Calculated properties

Cs2LiSnBr5 (Cmc21) was studied in r2SCAN+rVV10, where its mean Bader charge (Cs) equals 0.84 e, its mean Bader charge (Li) equals 0.90 e, its mean Bader charge (Sn) equals 1.18 e and its mean Bader charge (Br) equals -0.75 e. Within r2SCAN, monoclinic Gd2O3 (C2/m) is found to have a mean Bader charge (Gd) of 2.11 e and a mean Bader charge (O) of -1.41 e. Within r2SCAN, ZnPt2Ti3 (Pmma) is found to have a mean Bader charge (Ti) of 1.31 e, a mean Bader charge (Pt) of -1.66 e and a mean Bader charge (Zn) of -0.59 e. Within r2SCAN, Rh3Li5O8 (P-1) is found to have a mean Bader charge (Li) of 0.91 e, a mean Bader charge (Rh) of 1.48 e and a mean Bader charge (O) of -1.12 e. Within r2SCAN+rVV10, K3La2BiTe6 (C2/m) is found to have a mean Bader charge (K) of 0.79 e, a mean Bader charge (La) of 1.76 e, a mean Bader charge (Bi) of 0.92 e and a mean Bader charge (Te) of -1.14 e. Within r2SCAN+rVV10, DySBr (Pmmn) is found to have a mean Bader charge (Dy) of 1.99 e, a mean Bader charge (S) of -1.31 e and a mean Bader charge (Br) of -0.69 e. RuNiMgGe (F-43m) was studied in r2SCAN, where its mean Bader charge (Mg) equals 1.60 e, its mean Bader charge (Ni) equals -0.45 e, its mean Bader charge (Ru) equals -1.07 e and its mean Bader charge (Ge) equals -0.08 e. Within r2SCAN+rVV10, HgSr2O2At2 (C2/m) is found to have a mean Bader charge (Sr) of 1.58 e, a mean Bader charge (Hg) of 0.74 e, a mean Bader charge (O) of -1.25 e and a mean Bader charge (At) of -0.70 e. Pd7InSb2As2 (I4/mmm) was studied in r2SCAN, where its mean Bader charge (Pd) equals -0.28 e, its mean Bader charge (In) equals 0.82 e, its mean Bader charge (Sb) equals 0.41 e and its mean Bader charge (As) equals 0.15 e. UBaSi2O8 (Cmcm) was studied in r2SCAN, where its mean Bader charge (Ba) equals 1.72 e, its mean Bader charge (U) equals 3.07 e, its mean Bader charge (Si) equals 3.35 e and its mean Bader charge (O) equals -1.44 e. RhCaSb (Pnma) was studied in r2SCAN, where its mean Bader charge (Ca) equals 1.38 e, its mean Bader charge (Rh) equals -0.99 e and its mean Bader charge (Sb) equals -0.39 e. Pd3HfMg2 (Cmmm) was studied in r2SCAN, where its mean Bader charge (Mg) equals 1.58 e, its mean Bader charge (Hf) equals 1.72 e and its mean Bader charge (Pd) equals -1.62 e.